First-principles data

compound & case & functional & remark & thickness coupling coefficient kt² [%] \\
\hline
La-doped wurtzite AlN with La on 8.33% of cation sites & no applied stress, one SQS realization with cell contents Al$_{44}$La$_{4}$N$_{48}$ & GGA-PBEsol & the same calculation in r2SCAN+rVV10 missed its lab check & 7.2 \\
Zn$_{0.67}$Mg$_{0.33}$O (wurtzite), Sn content 4.17% of cation sites, compensating cation vacancies 4.17% of cation sites & no applied stress, one SQS realization with cell contents Zn$_{28}$Mg$_{16}$Sn$_{2}$O$_{48}$ & r2SCAN+rVV10 & not checked against measurements; functionals disagree widely & 29.2 \\
wurtzite-type AlN with zinc substituted on 8.33% and titanium on 8.33% of the cation sites & (0001) film, equibiaxial strain 0%, one SQS realization, cell contents Al$_{40}$Zn$_{4}$Ti$_{4}$N$_{48}$ & r²SCAN & the same calculation in r2SCAN+rVV10 missed its lab check & 7.7 \\
B-doped wurtzite GaN with B on 2.08% of cation sites & no applied stress, one SQS realization with cell contents Ga$_{47}$BN$_{48}$ & DFT-LDA & not checked against measurements & 1.6 \\
B-doped wurtzite AlN with B on 16.7% of cation sites & (0001) film, equibiaxial strain +2%, one SQS realization, cell contents Al$_{40}$B$_{8}$N$_{48}$ & GGA-PBEsol & the same calculation in r2SCAN+rVV10 missed its lab check & 11.0 \\
Y-doped wurtzite Al$_{0.67}$Sc$_{0.33}$N with Y on 8.33% of cation sites & (0001) film, equibiaxial strain +3%, one SQS realization, cell contents Al$_{28}$Sc$_{16}$Y$_{4}$N$_{48}$ & r²SCAN & the same calculation in r2SCAN+rVV10 missed its lab check; functionals disagree widely & 38.1 \\
wurtzite-type GaN with strontium substituted on 25% and hafnium on 25% of the cation sites & no applied stress, one SQS realization with cell contents Ga$_{24}$Sr$_{12}$Hf$_{12}$N$_{48}$ & r2SCAN+rVV10 & not checked against measurements & 13.2 \\
La-doped wurtzite GaN with La on 8.33% of cation sites & (0001) film, equibiaxial strain +3%, one SQS realization, cell contents Ga$_{44}$La$_{4}$N$_{48}$ & r2SCAN+rVV10 & not checked against measurements & 4.7 \\